First-principles data

Fm-3m NaBr(100) grown on I-42m Cu₂CdGeTe₄(001)
functional: r2SCAN+rVV10 with HSE06 band edges
valence band step from Cu₂CdGeTe₄ to NaBr: -2.69 eV
conduction band step from Cu₂CdGeTe₄ to NaBr: 2.12 eV

F-43m CdS(110) on Pm-3m RbGeI₃(110)
functional: r2SCAN+rVV10
interface separation energy: 0.288 J/m2
minimum distance across the interface d_min: 3.03 Å
interfacial dipole energy: 0.540 eV

P2/c InTaO₄(010) grown on P6₃mc GaN(10-10)
functional: r2SCAN+rVV10 with HSE06 band edges
valence band step from GaN to InTaO₄: -2.15 eV
conduction band step from GaN to InTaO₄: 0.00811 eV

rutile germanium oxide [P4₂/mnm]
functional: HSE06
remark: or more
minimum same-k energy spacing from the lowest conduction band to the next near the conduction band minimum in HSE06: 3 eV

Pmc21 InGaN2(100) [wurtzite (11-20)] on P63/mmc YCuO2(11-20), fit 2
functional: r2SCAN+rVV10 with HSE06 band edges
valence band step from YCuO₂ to InGaN₂: 0.474 eV
conduction band step from YCuO₂ to InGaN₂: -1.86 eV

P2₁/m MoTe₂(001) on F-43m BeTe(110)
functional: r2SCAN+rVV10
remark: this method failed a lab check: work of separation
interface separation energy: 0.203 J/m2

Ni(001) on a MgO(110) (rock salt structure) substrate
functional: r2SCAN+rVV10 with HSE06 band edges
barrier height Φ_Bn: 3.16 eV

IrAl3 [P63/mmc]
functional: r2SCAN
G: 63 GPa
elastic modulus: 168 GPa

Fm-3m TbN(100) on I-42d AgAlTe₂(110)
functional: r2SCAN+rVV10
interface separation energy: 0.702 J/m2
minimum distance across the interface d_min: 1.85 Å
interfacial dipole energy: -1.84 eV

interface of In₀.₁₈₇₅Ga₀.₈₁₂₅As₀.₀₆₂₅Sb₀.₉₃₇₅ with AlSb, coherently strained to (001)-oriented GaSb
functional: HSE06 + spin-orbit coupling
conduction band step from In₀.₁₈₇₅Ga₀.₈₁₂₅As₀.₀₆₂₅Sb₀.₉₃₇₅ to AlSb: 0.598 eV
valence band step from AlSb to In₀.₁₈₇₅Ga₀.₈₁₂₅As₀.₀₆₂₅Sb₀.₉₃₇₅: 0.478 eV
calculated bandgap of In₀.₁₈₇₅Ga₀.₈₁₂₅As₀.₀₆₂₅Sb₀.₉₃₇₅: 0.380 eV
calculated bandgap of AlSb: 1.46 eV

R-3m CdCl2(0001) on Cm AlGa3N4(010) [wurtzite (11-20)]
functional: r2SCAN+rVV10
interface separation energy: 0.243 J/m2
minimum distance across the interface d_min: 2.98 Å
interfacial dipole energy: -0.205 eV

Pd4P [Cmmm], (010) surface
functional: r2SCAN
work function: 5.0 eV

Cmcm TaB(010) on Cmcm NbB(010), fit 2
functional: r2SCAN+rVV10
interface separation energy: 8.31 J/m2
minimum distance across the interface d_min: 2.55 Å
contact potential: 0.272 eV

Fm-3m NaBr(100) grown on P6₃/mmc BN(0001)
functional: r2SCAN+rVV10 with HSE06 band edges
valence band step from BN to NaBr: -0.0545 eV
conduction band step from BN to NaBr: -0.234 eV

Fm-3m BaF₂(111) grown on R-3m RbSmSe₂(0001)
functional: r2SCAN+rVV10 with HSE06 band edges
remark: 4f levels left out
valence band step from RbSmSe₂ to BaF₂: -6.07 eV
conduction band step from RbSmSe₂ to BaF₂: 0.251 eV

Nb₉AuIn [I4mm]
functional: r2SCAN
bulk modulus B_0: 167 GPa

Ta₃C₂ [R-3m]
functional: r2SCAN
formation enthalpy: -0.7 eV atom⁻¹

Pm-3m KMgF3(100) on Pm-3m SrZrO3(100)
functional: r2SCAN+rVV10
minimum distance across the interface d_min: 1.93 Å
interfacial dipole energy: 0.182 eV

Fm-3m RbF(100) on Cmce Ba₂PdF₆(100)
functional: r2SCAN+rVV10
interface separation energy: 0.463 J/m2
minimum distance across the interface d_min: 2.62 Å
interfacial dipole energy: -1.41 eV

Fm-3m NaI(100) on P4₂/m PdS(001)
functional: r2SCAN+rVV10
interface separation energy: 0.478 J/m2
minimum distance across the interface d_min: 2.78 Å
interfacial dipole energy: -0.578 eV

Rh₂Si contact on ZnS(001)
functional: r2SCAN with HSE06 band edges
remark: this method failed a lab check: a barrier's change between two contacts on one III–V crystal; this method failed a lab check: a barrier's change between two nitrides or other such compounds on Si or Ge
barrier height Φ_Bn: 1.37 eV
barrier height Φ_Bp: 1.99 eV

Fm-3m NaBr(100) on I-42d CuInTe₂(001)
functional: r2SCAN+rVV10
interface separation energy: 0.116 J/m2
minimum distance across the interface d_min: 3.35 Å
interfacial dipole energy: -0.0761 eV

Fm-3m TiN(100) on I4/mmm Sr₂TiO₄(001)
functional: r2SCAN+rVV10
remark: this method failed a lab check: work of separation
interface separation energy: 0.887 J/m2

F-43m ZnTe(110) grown on Pbcn MgTe₂O₅(110), fit 2
functional: r2SCAN+rVV10 with HSE06 band edges
valence band step from MgTe₂O₅ to ZnTe: 1.60 eV
conduction band step from MgTe₂O₅ to ZnTe: 0.363 eV

a-La₀.₈Al₀.₂O₁.₅ in contact with 4H-SiC
functional: r2SCAN with hybrid band edges
remark: a learned potential made the glass; this method failed a lab check: barrier for electrons
conduction band step from 4H-SiC to La₀.₈Al₀.₂O₁.₅: 0.526 eV

Ta on ZnS(110)
functional: r2SCAN
γ_int: 0.0742 J/m2

Sb₂Te₃ in bilayer form
functional: r2SCAN+rVV10
normal stiffness: 35.1 GPa/nm
shear stiffness: 17.4 GPa/nm
gap between the layers' outermost nuclei: 2.99 Å

interface of β-Al₀.₂₅In₀.₅Ga₁.₂₅O₃ with β-Al₀.₇₅In₀.₂₅GaO₃, coherently strained to (−201)-oriented β-Al₀.₂₅In₀.₂₅Ga₁.₅O₃
functional: a dielectric-dependent hybrid + spin-orbit coupling
remark: this method failed a lab check: barrier for holes
valence band step from β-Al₀.₇₅In₀.₂₅GaO₃ to β-Al₀.₂₅In₀.₅Ga₁.₂₅O₃: 0.263 eV

Pd(001) on a Pb-terminated PbTiO₃(100) (tetragonal perovskite structure) substrate
functional: r2SCAN+rVV10
remark: this method failed a lab check: a work of adhesion's change between two substrates
work of interfacial separation per unit area: 1.24 J/m2
W_ad (capped at 2γ_metal): 1.24 J/m2
equilibrium wetting angle θ_eq: 114 deg

P4/mmm TiAlN₂(001) [rock salt (100)] on Fm-3m MgO(100)
functional: r2SCAN+rVV10
remark: this method failed a lab check: work of separation
interface separation energy: 2.99 J/m2

ThMnGeO [P4/nmm]
functional: r2SCAN
ρ: 8.80 g/cm3
ΔE vs. competing phases: 9 meV per atom
cohesive energy per atom: 5.90 eV atom⁻¹
density of states at the Fermi level: 0.04 per eV per atom

Fm-3m LiCl(100) grown on Fd-3m Ca₂Ta₂O₇(110)
functional: r2SCAN+rVV10 with HSE06 band edges
valence band step from Ca₂Ta₂O₇ to LiCl: -1.37 eV
conduction band step from Ca₂Ta₂O₇ to LiCl: 2.81 eV